DFT results

* CH$_2$CC* → CHCC* + H* on Ni(111): rev-vdW-DF2 breaking C-H bond distance at the TS 1.66 angstrom, ν$_{imag}$ of the transition state (magnitude, slab frozen) 899 cm⁻¹, Bader charge on the adsorbate in the transition state (net) -0.80 e, ZPVE correction to the forward barrier height -0.15 eV
* cyclic C(CH$_2$CH$_3$)(O)CCCHCH adsorbed on the Rh(211) surface: rev-vdW-DF2 closest O(ads)–Rh(surf) contact 1.99 angstrom, closest C(ads)–Rh(surf) contact 2.01 angstrom, maximum C-C bond length within the adsorbate 1.57 angstrom, r(C–O) within the adsorbate 1.40 angstrom
* solid Sb2Cl10 (SMILES [Cl][Sb-]1([Cl])([Cl])([Cl])[Cl+][Sb-]([Cl])([Cl])([Cl])([Cl])[Cl+]1), molecular crystal, space group P21/c, 4 formula units per primitive cell: r²SCAN-D4//rev-vdW-DF2 (remark: the same calculation in rev-vdW-DF2 missed its lab check on differences between like compounds; melting and decomposition are ignored) log₁₀(P$_{sat}$/Pa) at -25 °C 1.6, log₁₀(P$_{sat}$/Pa) at 25 °C 3.8, log₁₀(P$_{sat}$/Pa) at 75 °C 5.4, solid–vapour equilibrium temperature at 1 Torr 259 K
* m-phase ZrO$_2$ (P21/c) containing yttrium at 3.12% and tantalum at 3.12% of all cations, stress-free, one quasi-random Zr30YTaO64 cell: r²SCAN mean static relative permittivity at constant strain 20.3, smallest eigenvalue of the static ε$_r$ tensor at zero strain change 16.6, median principal value of the static relative permittivity tensor, constant strain 21.2, largest principal static ε$_r$ at constant strain 23.0
* a-HfO$_2$ with an OH site density of 6.7 sites/nm², reaction HfCl4 → HfCl3* + Cl*, 1.19 nm² cell: HSE06-D3(BJ)//r²SCAN+rVV10 (remark: r2SCAN+rVV10 missed its lab check on barriers; one patch of a glass that a learned potential made) E$_a$ from the adsorbed state 0.66 eV, E$_{TS}$ − E(separated reactants) -2.37 eV
* Al (space group Fm-3m), in compression along [110], other stresses relaxed: r²SCAN ρv² of the softest acoustic phonon as q → 0 (compressive strain ε = 10%) 23.1 GPa, ρv² of the softest acoustic phonon as q → 0 (compressive strain ε = 12%) 11.3 GPa
* 6-atom ruthenium cluster adsorbed on θ-TaN(0001) whose next N sites are all filled by NH, lowest form found, unreacted with the surface: RPBE (remark: the same calculation in r2SCAN+rVV10 missed its lab check; rests on an intact structure that is metastable against reacting with the surface; an idealized termination) per-atom dissociation energy of the supported cluster into isolated adatoms 1.66 eV, formation energy per metal atom (reference: bulk metal) 2.51 eV, per-atom atomisation energy of the adsorbed cluster into gas-phase atoms, leaving the clean slab 3.47 eV, splitting energy into 4-atom + 2-atom adsorbed clusters 3.86 eV, splitting energy into 3-atom + 3-atom adsorbed clusters 4.28 eV
* RuF5 + N2H4 → Ru(NH2NH)F4 + HF protolysis transition state in the gas phase, quartet path: ωB97X-D3(BJ) absolute value of the imaginary frequency 116 cm⁻¹, Hirshfeld partial charge summed over the first reactant's atoms -0.46 e, spin density summed over the first reactant's atoms 2.04
* non-crystalline Si$_4$O$_5$N$_2$, reaction Si-N + H2O → Si-OH + H-N of one molecule with one Si-N bond, lowest found in a search over such bonds: r²SCAN on r²SCAN+rVV10 geometries (remark: the same calculation in r2SCAN+rVV10 missed its lab check on reaction energies; a learned potential made the glass) energy of reaction from the separated gas molecule and glass, negative when energetically favored -2.39 eV
* the gas-phase silylation Ru(acac)2(CO)2 + SiH4 → Ru(SiH3)(acac)(CO)2 + Hacac, Hacac: acetylacetone (enol), acac: acetylacetonate: PW6B95-D3(BJ)//ωB97X-D3(BJ) (remark: not checked against measurements; part of the path wasn't followed, so the barrier may be higher) ΔH‡ (298 K, singlet path, vs. separated reactants) 93.2 kJ mol⁻¹
* body-centered cubic columbium, O diffusing interstitially, path: the lowest for long-range travel: RPBE (remark: an unconfirmed saddle) migration barrier 0.93 eV
* an isolated pair of neutral Mn and Mo atoms, lowest electronic state found, relative to the separate atoms: scalar-relativistic PBE0 (remark: not checked against measurements) interatomic potential at 0.6 Å 960.5 eV, interatomic potential at 0.7 Å 525.9 eV, interatomic potential at 0.8 Å 289.7 eV, interatomic potential at 0.9 Å 164.4 eV, interatomic potential at 1 Å 95.34 eV, interatomic potential at 1.1 Å 55.56 eV
* polar orthorhombic (Pca21) Hf$_{0.5}$Zr$_{0.5}$O$_2$ with Sc on 6.25% of the cation sites and compensating vacancies on 1.56% of the O sites, (001) film at +2% biaxial strain, one quasi-random Hf15Zr15Sc2O63 cell: r²SCAN+rVV10 Z*(Sc), mean 3.92 e, Z*(Hf), mean 5.21 e, Z*(Zr), mean 5.29 e, Z*(O), mean -2.62 e
* the gas-phase dissociative electron attachment e⁻ + WO2(NEtMe)2 → WO2(NEtMe) + NEtMe⁻: PBE0-D3(BJ)//ωB97X-D3(BJ) (remark: not checked against measurements) thermochemical threshold E$_{th}$(0 K) 3.29 eV
* cubic Y2O3 (space group Ia-3), vacancy of O, net spin 0 μB at charge +2 and 1 μB at charge +1: HSE06 ΔQ in the one-dimensional configuration coordinate diagram (+2/+1) 2.56 amu^½ Å, ΔR$_{max}$ between charge states +2 and +1 0.14 angstrom
* diamond (carbon), F$_{\mathrm{C}}$ defect, neutral, 1 unpaired electron, 1e20 defects/cm³: r²SCAN + T-matrix and Boltzmann transport (remark: this method missed its lab check; leaves out scattering by the defect's spin or reorientation) average phonon-defect scattering rate at 4 THz due to the mass difference only 0.015 ns⁻¹, average phonon-defect scattering rate at 6 THz due to the mass difference only 0.082 ns⁻¹, average phonon-defect scattering rate at 8 THz due to the mass difference only 0.30 ns⁻¹, average phonon-defect scattering rate at 12 THz due to the mass difference only 2.3 ns⁻¹, average phonon-defect scattering rate at 16 THz due to the mass difference only 16 ns⁻¹, average phonon-defect scattering rate at 24 THz due to the mass difference only 26 ns⁻¹
* polar orthorhombic (Pca2_1) Hf$_{0.5}$Zr$_{0.5}$O$_2$, Al on 3.12% of cation sites, Y on 3.12% of cation sites, compensating O vacancies on 1.56% of O sites, stress-free, one quasi-random Hf15Zr15AlYO63 cell: r²SCAN+rVV10 ECN of Y 6.8, average first-shell bond length of Y 2.261 angstrom, ECN of O 3.3, average first-shell bond length of O 2.125 angstrom
* gaseous MoCl3(OtBu), name: (tert-butoxo)trichloromolybdenum: r²SCAN-D4//ωB97X-D3(BJ) (remark: the singlet is spin-contaminated, so the true gap is probably about twice this) ΔE$_{elec}$(singlet − triplet) 0.39 eV
* uncovered (111) face of copper, C atom (bonded to H, C and N; 4.3 Å above the adsorbate-free surface's top heavy atom) of intact adsorbed imidazole, coverage 1.14 per nm²: r²SCAN+rVV10 d_C-H 1.08 angstrom, C–C bond length 1.36 angstrom, d_C-N 1.38 angstrom
* second transition structure along the aqueous pathway for H$_3$O⁺-assisted Si–O scission by HF in SiO$_2$ modeled as a Si(OH)$_2$F-OSiH$_3$ cluster, 3 further explicit waters, etchant at 1 mol/L, its parts already together, associative path; at this point: H transfer: B3LYP-D4/C-PCM length of the Si–O bond to the leaving group 1.801 angstrom, absolute value of the imaginary frequency 360 cm⁻¹
* a free-standing (111) film of 3 cation layers cut from polar orthorhombic (Pca21) Hf0.5Zr0.5O2, polar axis c, Hf and Zr in alternate planes, bare: r²SCAN+rVV10 (remark: not checked against measurements; the k-mesh can miss a band edge) ionization energy (IE) of the surface toward which the polarization points 6.34 eV, VBM depth below the vacuum level of the negative polar face 7.22 eV, E$_{ea}$ (positively polarised face) 2.56 eV, depth of the conduction band minimum below the vacuum level of the negative polar face 3.43 eV, calculated bandgap (counting any surface states) 3.79 eV
* N_O substitution in the TiN(001)/amorphous Ta$_2$O$_5$/TiN(001) sandwich, 2.1 Å from the electrode's outer plane at interface 1, at a site bonded to 2 Ta + 1 Ti, 8.6×10¹³ per cm²: LAK (remark: one site in one model) Bader electrons gained by the electrode from the defect -0.32, Bader partial charge of N -1.58 e
* α-cristobalite SiO$_2$(101) with 4.9 Q³ silanols/nm², Y atom (in Cl3H2HfO2Y; bonded to 2 O, and to 4 O of the surface) of the adsorbed product of the step Y-O-H* + HfCl4 → Y-O-HfCl3* + HCl (earlier: YCp3 binds at O-H and loses Cp as CpH, then H2O replaces the grafted group's Cp with OH, releasing CpH (twice)), coverage 0.61 per nm²: HSE06 ΔSCF on r²SCAN+rVV10 geometries (remark: not checked against measurements; one OH had gained or lost an atom beforehand, which the equation doesn't show; the product may have lower forms; less sure for a transition metal in a compound) core-level Y 3d5/2 binding-energy shift (relative to Y bonded to 15 C in gaseous YCp3) 1.04 eV
* gaseous GeH2Ph, name: dihydrido(phenyl)germanium: binary-encounter-Bethe (BEB) theory on Hartree-Fock orbitals with an ωB97M-V threshold (remark: not checked against measurements) total ionization cross section at an incident electron energy of 50 eV 15.9 Å², total ionization cross section at an incident electron energy of 70 eV 16.6 Å², total ionization cross section at an incident electron energy of 100 eV 15.9 Å², total ionization cross section at an incident electron energy of 200 eV 12.3 Å², total ionization cross section at an incident electron energy of 500 eV 7.09 Å², total ionization cross section at an incident electron energy of 1000 eV 4.27 Å²
* aqueous cleavage of the Sn-O bond of Sn(OH)3-OZn(OH)(H2O)2 (a cluster model of an oxide of In, Ga, Zn or Sn, such as IGZO or ITO) by HCl, 3 further explicit waters, etchant at 1 mol/L, its parts already together, an alternative to the lowest path found, a path on which the metal first binds the new group: ωB97M-V/SMD//B3LYP-D4 (remark: this method missed its lab check; the metal has fewer neighbors than in many solids, so may react far more easily than its film; the metal may hold too few waters; ωB97M-V's barriers on metals are below measured ones; forms with a further bridge, which can be much lower, were left out) Gibbs free energy barrier at 25 °C (largest rise from the reactants or any preceding minimum) 63.8 kJ mol⁻¹
* Sr$_3$In$_4$Pb (space group Cmcm), r2SCAN structure, axes a < b < c: PBEsol + Boltzmann transport with a constant mean free path (remark: the same calculation in r2SCAN missed its lab check; the mean Hall coefficient's sign depends on the scattering that is assumed; so anisotropic that a polycrystal's value can lie far from the mean) 295 K ordinary Hall coeff. (low field, B along a, − for electrons, + for holes) -42.6 ×10⁻¹⁰ m³/C, weak-field ordinary Hall coefficient at 295 K with the magnetic field along the b axis 8.04 ×10⁻¹⁰ m³/C, low-field ordinary Hall coefficient R$_H$ at 295 K for B ∥ c 20.8 ×10⁻¹⁰ m³/C, ordinary Hall coefficient R$_0$ in the weak-field limit at 295 K, averaged over directions (negative for electron-like carriers) -4.57 ×10⁻¹⁰ m³/C
* a-InGaZnO (In:Ga:Zn = 1:1:2), Ga atom (neighbours O at 1.85, 1.86, 1.87 and 1.90 Å; nearest metal Zn at 2.85 Å; 2.44 Å from the defect) at interstitial H (charge +1; as a hydroxyl; nearest metals Ga at 2.4 Å, Zn at 2.6 Å, Zn at 2.8 Å, Ga at 2.8 Å and In at 3.0 Å): LAK ΔSCF on r²SCAN geometries (remark: not checked against measurements; a learned potential made the glass; without the cell's charged background, about 0.2 eV higher per unit of positive charge) ΔBE(Ga 2p) relative to the Ga mean in the defect-free film 0.25 eV
* wurtzite-type Al$_{0.67}$Sc$_{0.33}$N with lutetium substituted on 12.5% of the cation sites, stress-free, one quasi-random Al26Sc16Lu6N48 cell: r²SCAN+rVV10 cell volume per cation 24.24 Å³, c/a 1.480, mean wurtzite u value 0.4064
* Ir(CH$_2$CHCH$_2$)$_2$(CH$_2$CCH$_2$)* → Ir(CH$_2$CHCH$_2$)$_2$* + CH$_2$CCH$_2$* over the Si-terminated (011) facet of IrSi (b < a < c): RPBE//rev-vdW-DF2 (remark: this method puts whole depositions too far uphill) ΔE of reaction with adsorbates at infinite separation -0.11 eV
* gas-phase reaction Ru(acac)3 → Ru(acac)2 + acac, acac: acetylacetonate: a collision-limit estimate on r²SCAN-D4//PBE0-D3(BJ) with Lindemann falloff (remark: not checked against measurements) lg(k$_{upper}$ / s⁻¹) at 300 °C, 100 Pa of N$_2$ -8.1
* step in which adsorbed AlI$_3$ and adsorbed NiCl$_2$ react to give adsorbed AlClI$_3$ and adsorbed NiCl on Al/Ni-terminated NiAl(110): harmonic transition-state theory on rev-vdW-DF2 (remark: this method missed its lab check on barriers; an adsorbate has partly split; close to its periodic image, so may depend on the cell's size; only an estimate, as no saddle converged; further bonds break past the saddle) log10(k$_{rev}$/s⁻¹) at 300 °C, per site at unit coverages 6.3
* amorphous Ga-Zn oxide (Ga:Zn = 5:1), O atom (neighbours Ga at 1.85 Å (which has 4 O), Ga at 1.92 Å (4 O), Ga at 1.99 Å (4 O); 2.22 Å from the defect) at an O vacancy (charge +2; the missing O was bonded to 4 Ga; nearest metals Ga at 1.9 Å, Ga at 2.1 Å, Ga at 2.2 Å, Ga at 2.4 Å and Ga at 3.6 Å): LAK ΔSCF on r²SCAN geometries (remark: not checked against measurements; a learned potential made the glass; without the cell's charged background, about 0.2 eV higher per unit of positive charge) ΔBE(O 1s) relative to the O mean in the defect-free film 0.98 eV